Computed values

According to optB88-vdW//r2SCAN+rVV10, the reaction Ru(acac)3 → C15H20O6Ru* + H* (by C-H scission; Ru(acac)3 = tris(acetylacetonato)ruthenium) at a full inhibitor layer of aniline (bound by aniline → C6H6N* + ½ H2; 1.9 per nm²) on bare ruthenium(0001) (A = 1.57 nm² per cell) (remark: not checked against measurements) has a reaction energy (from the separated reactants to the adsorbed products) of -1.40 eV.
According to transition-state theory on rev-vdW-DF2//r2SCAN+rVV10, the reaction HfCl4 → HfCl4 (which only trades Cl with the surface, and is left with no bond to it) on (0001) face of beta-Si$_3$N$_4$ with a mixed termination of 6.0 Cl and 6.0 NH per square nanometre (cell footprint 1.50 nm², gas pressure set to 10 Pa) (remark: this method missed its lab check on sticking probabilities; a product has no bond to the surface, and might desorb; the product can fall back, so it assumes a further step that takes 1 s) has a log10 of the net rate per site in s⁻¹, ignoring competing reactions (150 °C) of -16.8, a log10 of the net rate per site in s⁻¹, ignoring competing reactions (250 °C) of -13.7, a log10 of the net rate per site in s⁻¹, ignoring competing reactions (350 °C) of -11.6 and a log10 of the net rate per site in s⁻¹, ignoring competing reactions (450 °C) of -10.9.
According to transition-state theory on HSE06-D3(BJ)//r2SCAN+rVV10, HfCl4 adsorbed on alpha-cristobalite SiO$_2$(101) with 4.9 surface OCH$_3$ sites/nm² (A = 1.63 nm² per cell) (remark: not checked against measurements) has a Arrhenius activation energy of molecular desorption (250 °C) of 0.95 eV, a log10 of the rate constant of molecular desorption in s⁻¹ (150 °C) of 5.8, a log10 of the rate constant of molecular desorption in s⁻¹ (250 °C) of 8.0, a log10 of the rate constant of molecular desorption in s⁻¹ (350 °C) of 9.4 and a log10 of the rate constant of molecular desorption in s⁻¹ (450 °C) of 10.4.
At the optB88-vdW//r2SCAN+rVV10 level, MoO2Cl2 adsorbed on Cu(100) bearing 0.5 ML of fourfold-hollow Cl in a centred (2×2) arrangement (A = 1.01 nm² per cell) (remark: not checked against measurements) shows a molecular adsorption energy (negative if bound) of -0.49 eV.
At the transition-state theory on r2SCAN+rVV10 level, the reaction O-H* + Ru(cymene)(chd) → O-Ru(cymene)(chd·H)* (Ru(cymene)(chd) = (1,3-cyclohexadiene)(p-cymene)ruthenium) on TiN(111) with θ(O) = 1 at the next N sites and θ(H) = 1/3 on top of the O (cell footprint 0.93 nm², gas pressure set to 10 Pa) (remark: this method missed its lab check on sticking probabilities; a higher saddle may lie on the way; crowded by its periodic images) shows a Arrhenius activation energy of the reaction from the adsorbed state (250 °C) of 1.16 eV, a log10 of the prefactor of the reaction from the adsorbed state in s⁻¹ (250 °C) of 13.1, a log10 of the rate constant of the reaction from the adsorbed state in s⁻¹ (250 °C) of 1.9, a log10 of the reverse rate constant in s⁻¹ (250 °C) of 7.8 and a log10 of the forward rate per site in s⁻¹, ignoring the reverse reaction (250 °C) of -0.4.
At the rev-vdW-DF2//r2SCAN+rVV10 level, the reaction Ru(EtCp)2 → C14H17Ru* + H* (by C-H scission, and then H2O leaves to the gas; Ru(EtCp)2 = bis(ethylcyclopentadienyl)ruthenium) at a full inhibitor layer of pyridine (bound by pyridine → pyridine*; 1.9 per nm²), less one molecule per cell, on disordered RuO$_2$/Ru(0001) with 3.8 OH nm⁻², a stand-in for ruthenium's native oxide (A = 1.57 nm² per cell) (remark: not checked against measurements; a higher saddle may lie on the way; an unconfirmed saddle; its electronic state is in doubt; one patch of a glass that a learned potential made) shows a transition-state energy (relative to the separated reactants) of 0.14 eV, an activation barrier (from the adsorbed state) of 1.37 eV and a shift of the transition-state energy by the inhibitor (inhibited less uninhibited surface, each at its best site) of 0.33 eV.
At the transition-state theory on optB88-vdW//r2SCAN+rVV10 level, the reaction C4H10N* + H2 → BuNH2 + H* at a full inhibitor layer of butylamine (bound by BuNH2 → C4H10N* + ½ H2; 6.1 per nm²) on bare tungsten(110) (cell footprint 1.48 nm², gas pressure set to 10 Pa) (remark: r2SCAN+rVV10 missed its lab check on layers' densities and losses; a higher saddle may lie on the way) shows a log10 of the reverse rate constant in s⁻¹ (250 °C) of 11.6 and a log10 of the reaction probability per collision (250 °C) of -8.5.
At the transition-state theory on r2SCAN+rVV10 level, the reaction MoCl5 → MoCl4* + Cl* at a full inhibitor layer of acetic acid (bound by AcOH + OH* → C2H3O2* + H2O; 3.9 per nm²) on amorphous Ta2O5 with 4.7 OH per nm² (1.27 nm² cell, gas at 10 Pa) (remark: not checked against measurements; a lower path may exist; from a constrained structure, not a true saddle; one patch of a glass that a learned potential made; the inhibitors move aside, over an unknown barrier; the reference layer relaxed to a lower form; the slab has a lower form; the top may be a constrained point on the way into the layer; with estimated vibrations) shows a log10 of the prefactor of the reaction from the adsorbed state in s⁻¹ (400 °C) of 13.0 and a log10 of the rate constant of the reaction from the adsorbed state in s⁻¹ (400 °C) of 2.3.
At the transition-state theory on r2SCAN+rVV10 level, the reaction O-H* + ZrCp(NMe2)3 → O-Zr(C5H5)(NMe2)2* + HNMe2 (ZrCp(NMe2)3 = (cyclopentadienyl)tris(dimethylamido)zirconium) at a full inhibitor layer of aniline (bound by aniline + OH* → C6H6N* + H2O; 4.2 per nm²) on a-HfO$_2$ with a surface OH coverage of 6.7 per nm² (cell footprint 1.19 nm², gas pressure set to 10 Pa) (remark: not checked against measurements; a surface atom is drawn up, over an unknown barrier; from a constrained structure, not a true saddle; one patch of a glass that a learned potential made; with estimated vibrations) shows a log10 of the net rate per site in s⁻¹, ignoring competing reactions (150 °C) of -22.7, a log10 of the net rate per site in s⁻¹, ignoring competing reactions (250 °C) of -19.4 and a log10 of the net rate per site in s⁻¹, ignoring competing reactions (350 °C) of -17.1.
At the transition-state theory on optB88-vdW//r2SCAN+rVV10 level, H2 adsorbed on hydroxylated monoclinic ZrO2(-111), with 4.5 bridging OH per nm², carrying the product of O-H* + Ru(EtCp)(NC4H4) → O-Ru(EtCp)* + pyrrole (cell footprint 1.33 nm², gas pressure set to 10 Pa) (remark: not checked against measurements; the precursor's own reaction is doubtful) shows a log10 of the equilibrium fractional coverage by the intact molecule, ignoring reactions (250 °C) of -8.1.
According to transition-state theory on optB88-vdW//r2SCAN+rVV10, H2 adsorbed on amorphous MoO3 with 4.1 OH per nm² (a model of molybdenum's native oxide), carrying the product of MoOCl4 → MoOCl3* + Cl* (cell footprint 1.46 nm², gas pressure set to 10 Pa) (remark: not checked against measurements; one patch of a glass that a learned potential made; the precursor's own reaction is doubtful) has a log10 of the equilibrium fractional coverage by the intact molecule, ignoring reactions (250 °C) of -6.6.
According to RPBE//r2SCAN+rVV10, the reaction C6H9* + H2 → hexyne + H* at a full inhibitor layer of 3-hexyne (bound by hexyne → C6H9* + ½ H2; 3.0 per nm²) on bare Pt(111) (1.67 nm² cell) (remark: r2SCAN+rVV10 missed its lab check on layers' densities and losses) has an activation barrier (from the adsorbed state) of 0.92 eV, a transition-state energy (relative to the separated reactants) of 0.96 eV, a largest barrier from a minimum on the path itself of 0.73 eV, a reaction energy (from the separated reactants to the adsorbed products) of -0.56 eV, a reaction energy (from the separated reactants to the separated products) of -0.86 eV and a desorption energy of the gaseous product of -0.30 eV.